Simulation summary

We ran DFT-r2SCAN on CaEuSi4 (P-3m1) and found that its volume is 21 Å^3/atom.
We ran DFT-PBE on CsGaTe2 (C2) and found that its magnetic moment is 0.0 μ_B/atom.